orthorhombic ordered In0.75Al0.25P0.75As0.25 in Amm2 by MACE-MPA-0 (machine-learned potential) → E_form -0.31 eV/atom
B20 RuGe in P213, -0.5% uniaxial strain along [110] by SevenNet-0 (machine-learned potential) → mean atomic volume 14.7 Å³/atom
monoclinic Na4H2O2BrCl in Pm by r2SCAN meta-GGA → lowest optical phonon frequency at Γ (imaginary shown as negative) 64.83 1/cm
monoclinic AgTe2S in Cm by r2SCAN+SOC → near-Fermi-level density of states (DOS, window half-width ≈ 0.2 eV) 0.357 states/eV per atom, average electron speed at the Fermi level 4.630 10⁵ m/s
PbMgCd2TeSSe2 in P1 by r2SCAN meta-GGA → D_calc 5.339 g/cm^3, mean nearest-neighbor separation 2.616 Å, length of lattice vector a 6.118 Å, unit cell dimension b 6.224 Å, lattice constant c 6.377 Å, Cd–neighbour distance averaged over the 4 closest atoms 2.695 Å
LaY2Cu3O6 in C2/m by PBEsol+U (remark: doubtful: it includes the strain energy of another functional's geometry) → alloy formation enthalpy from the R-3m parent compounds YCuO2 and LaCuO2 10.25 meV/atom
Mg4ZnS2Se3 in Imm2 by GGA-PBEsol → mean electronic dielectric constant ε∞ 4.920, mean long-wavelength refractive index 2.218
triclinic ordered Al0.75Ga0.25O in P1 by PET-MAD-S 1.6 (machine-learned potential) → mean atomic volume 14.7 Å³/atom
trigonal RaMgBiH in P3m1 by HSE06 hybrid DFT → mean atomic volume 28.3 Å³/atom
stannite Cu2MnSnS4 in I-42m, +1.5% (110) biaxial strain, out-of-plane dimension fixed by r2SCAN meta-GGA (remark: without LO-TO splitting) → ω_max(Γ) 329 1/cm
Mg4NbBiN6 in Cm by GGA-PBEsol (remark: without LO-TO splitting) → ω_max(Γ) 802 1/cm
trigonal Ba2Pt3 in P-3m1 by LAK (remark: doubtful: it includes the strain energy of another functional's geometry) → E_form -0.67 eV/atom